formula & system & method & remark & result \\
\hline
gas-phase abstraction Al(CH3CH(CH3)O)(CH3)2 + CH3 → Al(CH3C(CH3)O)(CH3)2 + CH4 & - & PW6B95-D3(BJ)//ωB97X-D3(BJ) & - & enthalpy of reaction at 298 K -63.4 kJ/mol \\
gas-phase silyl group transfer between SiH3N(CH3)2 and Si2H6 producing CH3N(CH3)SiH2SiH3 and SiH4 & - & r²SCAN-D4//ωB97X-D3(BJ) & not checked against measurements & enthalpy of reaction at 298 K 3.9 kJ/mol \\
gas-phase reaction GeMe3(OEt) → GeMe3(OH) + C2H4 & - & ωB97M-V//PBE0-D3(BJ) & not checked against measurements & reaction enthalpy at 298 K 57.5 kJ/mol; G(products) − G(reactants) at 298 K and 1 bar 9 kJ/mol; G(products) − G(reactants) at 500 K and 1 bar -26 kJ/mol; G(products) − G(reactants) at 700 K and 1 bar -61 kJ/mol \\
the gas-phase silylation Ga(CH3)3 + Si2H6 → Ga(SiH3)(CH3)2 + SiH3CH3 & - & ωB97M-V//ωB97X-D3(BJ) & not checked against measurements & enthalpy of reaction at 298 K -23.7 kJ/mol; Δ_rG(100 °C, 1 bar) -28.4 kJ/mol; Δ_rG(200 °C, 1 bar) -29.5 kJ/mol; Δ_rG(300 °C, 1 bar) -30.5 kJ/mol; Δ_rG(400 °C, 1 bar) -31.4 kJ/mol \\
the gas-phase abstraction Ni(dmap)2 + H → Ni(CH3N(CH3)CH2CH(CH2)O)(dmap) + H2 & dmap: 1-dimethylamino-2-propoxide & PBE0-D3(BJ)//ωB97X-D3(BJ) & the same calculation in ωB97M-V missed its lab check on transition metals' reaction enthalpies & enthalpy of reaction at 298 K -1.9 kJ/mol \\
the gas-phase reaction Ta(iBu)Cl4 → TaHCl4 + Me2C=CH2 & - & ωB97M-V//PBE0-D3(BJ) & not checked against measurements & reaction enthalpy at 298 K 101.8 kJ/mol; G(products) − G(reactants) at 298 K and 1 bar 51 kJ/mol; G(products) − G(reactants) at 500 K and 1 bar 14 kJ/mol; G(products) − G(reactants) at 700 K and 1 bar -22 kJ/mol \\
gas-phase reaction CH3CH(CH3)NCHCHNH → CH3CHNCHCHNH + CH3 & - & r²SCAN-D4//PBE0-D3(BJ) & - & reaction enthalpy at 298 K 252.1 kJ/mol \\
addition VOCl3(g) + H2O(g) → V(OH)2Cl3(g) & - & PW6B95-D3(BJ)//ωB97X-D3(BJ) & not checked against measurements & enthalpy of reaction at 298 K 70.6 kJ/mol \\
gas-phase oxidative addition IrCp(CO) + H2O → IrHCp(OH)(CO) & - & PW6B95-D3(BJ)//ωB97X-D3(BJ) & the same calculation in ωB97M-V missed its lab check on transition metals' reaction enthalpies; strong spin-orbit coupling is left out & enthalpy of reaction at 298 K -119.4 kJ/mol \\
the gas-phase reaction Al(C2H5)2I → Al(C2H5)(CH2)I + CH3 & - & optB88-vdW//PBE0-D3(BJ) & not checked against measurements & reaction enthalpy at 298 K 333.8 kJ/mol \\
gas-phase reaction Hf(MeCp)2(CH3)2 + cyclo[OSiH2OSiH2OSiH2] → Hf(OSiH2OSiH2OSiH2CH3)(MeCp)2(CH3) & second reactant: a molecular model of a siloxane ring of three Si; surface modeled: silica & r²SCAN-D4//ωB97X-D3(BJ) & not checked against measurements & enthalpy of reaction at 298 K -113.5 kJ/mol \\
gas-phase reaction TaF4(OiPr) → TaF4(OH) + propene & - & ωB97M(2)//PBE0-D3(BJ) & not checked against measurements & reaction enthalpy at 298 K 85.3 kJ/mol \\
gas-phase silyl group transfer between ZrCl4 and Si2H6 producing Zr(SiH3)Cl3 and SiH3Cl & - & PBE0-D3(BJ)//ωB97X-D3(BJ) & not checked against measurements & enthalpy of reaction at 298 K 111.7 kJ/mol \\
gas-phase reaction InEt3 + HF → InEt2F + C2H6 & - & PBE0-D3(BJ) & not checked against measurements & reaction enthalpy at 298 K -121.4 kJ/mol; ΔrS(298 K, 1 bar) 7 J/(mol K) \\
gas-phase reaction Al(C2H5)2(MeCp) → Al(C2H5)(MeCp)(CH2) + CH3 & - & ωB97M-V//PBE0-D3(BJ) & not checked against measurements & reaction enthalpy at 298 K 346.5 kJ/mol \\
the gas-phase reaction ZnH2 + NH3 → ZnH(NH2) + H2 & - & ωB97M-V//PBE0-D3(BJ) & not checked against measurements & reaction enthalpy at 298 K -8.3 kJ/mol; G(products) − G(reactants) at 298 K and 1 bar -8 kJ/mol; G(products) − G(reactants) at 500 K and 1 bar -8 kJ/mol; G(products) − G(reactants) at 700 K and 1 bar -10 kJ/mol \\
vapor-phase conversion of Ti(CH3)Cl3 and SiH2Cl2 into TiCl4 and SiH2ClCH3 by exchange of ligands & - & PW6B95-D3(BJ)//ωB97X-D3(BJ) & not checked against measurements & enthalpy of reaction at 298 K -69.2 kJ/mol \\
gas-phase reaction Ca(OEt)2 → CaH(OEt) + MeCHO & - & ωB97M(2)//PBE0-D3(BJ) & not checked against measurements & reaction enthalpy at 298 K 223.0 kJ/mol \\
gas-phase reaction Rh(acac)(cod) → Rh(acac) + cod & acac: acetylacetonate, cod: 1,5-cyclooctadiene & ωB97M-V//PBE0-D3(BJ) & not checked against measurements; unsure, as CCSD(T) disagrees; spin-contaminated; a ground state's spin is unsure & reaction enthalpy at 298 K 349.4 kJ/mol \\
gas-phase reaction Te(OtBu)2 + H2O → Te(OH)(OtBu) + tBuOH & - & PBE0-D3(BJ) & not checked against measurements & reaction enthalpy at 298 K 10.7 kJ/mol; ΔrS(298 K, 1 bar) 41 J/(mol K) \\
vapor-phase conversion of ScCl3 and Al(C2H5)3 into Sc(C2H5)Cl2 and Al(C2H5)2Cl by exchange of ligands & - & PW6B95-D3(BJ)//ωB97X-D3(BJ) & not checked against measurements & enthalpy of reaction at 298 K 20.4 kJ/mol \\
gas-phase reaction MoOF4 + Si(OOH)(OSiH3)3 → Mo(OOSi(OSiH3)3)(OH)F4 & second reactant: a molecular model of a hydroperoxide; surface modeled: silica & r²SCAN-D4//ωB97X-D3(BJ) & not checked against measurements & enthalpy of reaction at 298 K -16.7 kJ/mol \\
gas-phase reaction WCl5 + HF → WFCl4 + HCl & - & CCSD(T)//PBE0-D3(BJ) & spin-orbit coupling is treated only roughly & reaction enthalpy at 298 K -11.9 kJ/mol \\
the gas-phase reaction MoI3 + SiH4 → MoHI2 + SiH3I & - & r²SCAN-D4//PBE0-D3(BJ) & not checked against measurements & reaction enthalpy at 298 K 89.6 kJ/mol \\
the gas-phase abstraction Ir(acac)(cod) + OH → Ir(cyclo[CH2CH2CHCHCH2CHCHCH])(acac) + H2O & acac: acetylacetonate, cod: 1,5-cyclooctadiene & r²SCAN-D4//ωB97X-D3(BJ) & the same calculation in ωB97M-V missed its lab check on transition metals' reaction enthalpies & enthalpy of reaction at 298 K -119.0 kJ/mol \\
the gas-phase reaction MoCp(CO)2(NO) → MoCp(CO)2 + NO & - & RPBE//PBE0-D3(BJ) & not checked against measurements; a ground state's spin is unsure & reaction enthalpy at 298 K 345.7 kJ/mol \\
addition OsO4(g) + HCl(g) → OsO3(OH)Cl(g) & - & PW6B95-D3(BJ)//ωB97X-D3(BJ) & not checked against measurements & enthalpy of reaction at 298 K 56.8 kJ/mol \\
addition MoO2F2(g) + BCl3(g) → MoO(BCl2O)ClF2(g) & - & PW6B95-D3(BJ)//ωB97X-D3(BJ) & not checked against measurements & enthalpy of reaction at 298 K -79.1 kJ/mol \\
gas-phase silyl group transfer between ScBr3 and SiH4 producing Sc(SiH3)Br2 and HBr & - & PW6B95-D3(BJ)//ωB97X-D3(BJ) & not checked against measurements & enthalpy of reaction at 298 K 221.4 kJ/mol \\
gas-phase reaction Zr(N(CH3)2)4 + HOSiH2OSiH2OH → Zr(OSiH2OSiH2OH)(N(CH3)2)3 + HN(CH3)2 & second reactant: a molecular model of a pair of neighbouring silanols; surface modeled: silica & ωB97M-V//ωB97X-D3(BJ) & not checked against measurements; a species has a lower, rearranged form & enthalpy of reaction at 298 K -118.8 kJ/mol; Δ_rG(100 °C, 1 bar) -108.2 kJ/mol; Δ_rG(200 °C, 1 bar) -105.4 kJ/mol; Δ_rG(300 °C, 1 bar) -102.5 kJ/mol; Δ_rG(400 °C, 1 bar) -99.4 kJ/mol \\
gas-phase reaction Cu(acac)2 → Cu(acac)(CH3) + CH3C(O)CHCO & acac: acetylacetonate & ωB97M-V//PBE0-D3(BJ) & not checked against measurements & reaction enthalpy at 298 K 258.8 kJ/mol \\
gas-phase reaction BH2Br → BBr + H2 & - & CCSD(T)//PBE0-D3(BJ) & not checked against measurements & reaction enthalpy at 298 K 262.3 kJ/mol \\